Calculated properties

HfSiC2 in P63mc | r2SCAN meta-GGA | hole effective mass (harmonic mean over directions) 0.473 m_0
cubic double perovskite ScPb2TaO6 | DFT (PBE) (remark: doubtful) | hole effective mass (harmonic mean over directions) 0.754 m_0
Sn4S5Se3 in Cm, #8 | DFT-LDA (remark: doubtful) | hole effective mass (harmonic mean over directions) 0.649 m_0
Rb6BiAs (rubidium bismuth arsenide) in P4/mmm, #123, at 4.5 GPa | DFT (PBE) (remark: doubtful) | hole effective mass (harmonic mean over directions) 0.839 m_0
Y3TlZnP4 (yttrium thallium zinc phosphide) in P-43m, #215, +1.6% uniaxial strain along [111] | DFT (PBE) | hole effective mass (harmonic mean over directions) 0.820 m_0 | E_strained − E_unstrained 0.467 meV per atom | longitudinal stress in uniaxial tension (+) or compression (−) 0.355 GPa
Zn4SnSiO8 in F-43m, #216, +2.4% shear strain between [110] and [001] | r2SCAN meta-GGA (remark: doubtful) | hole effective mass (harmonic mean over directions) 2.369 m_0
W2MoS6 in Cm, +2.4% biaxial strain in the (001) plane | PBE+D3(BJ) | hole effective mass (harmonic mean over directions) 0.683 m_0 | E_strained − E_unstrained 8.611 meV per atom | mean in-plane stress (negative in compression) 3.282 GPa
Sc3InN4 (scandium indium nitride) in Cmmm, #65, +1% uniaxial strain along [001] | DFT (PBE) | hole effective mass (harmonic mean over directions) 0.416 m_0 | E_strained − E_unstrained 1.194 meV per atom | longitudinal stress in uniaxial tension (+) or compression (−) 3.361 GPa